Calculated properties

Sr3Mg2Au3Sn (No. 38) / DFT-r2SCAN / n(Au 5d) per atom summed over filled states: 9.8 / occupied Au 5d band center relative to the Fermi level: -4.76 eV / n(Sn 5s) per atom summed over filled states: 1.8 / occupied Sn 5s band center relative to the Fermi level: -7.06 eV / n(Sn 5p) per atom summed over filled states: 3.8 / occupied Sn 5p band center relative to the Fermi level: -1.96 eV